DFT results

1. BiY3O4Se2 (Amm2, no. 38): DFT-LDA (remark: doubtful: it includes the strain energy of another functional's geometry) formation energy per atom -2.83 eV per atom
2. SrZn3Ga2 (P6/mmm): r2SCAN meta-GGA unit-cell parameter a 5.675 angstrom, cell length c 4.129 angstrom
3. AlGa3PAs3 (P3m1, no. 156), (11-20) slab, 9.9 Å film: AM05 electron affinity χ 3.69 eV
4. Sr2Cu2OSeF2 (P4mm): HSE06 hybrid DFT average electron effective mass 0.37 mₑ